Calculations on ordered Hf2Te2.5S0.5 (C2/m) with r2SCAN+rVV10 yield a density of states at the Fermi level of 0.28 per eV per atom.
With r2SCAN, we obtain for Cu1 Ni2 Pt3 (P4/mmm) a density of states at the Fermi level of 0.82 per eV per atom.
With r2SCAN, we obtain for Co1 Ir1 Sn1 Zr1 (F-43m) a density of states at the Fermi level of 0.035 per eV per atom.
With r2SCAN+rVV10, we obtain for Ba1 Pt1 Te1 (P-6m2) a density of states at the Fermi level of 0.058 per eV per atom.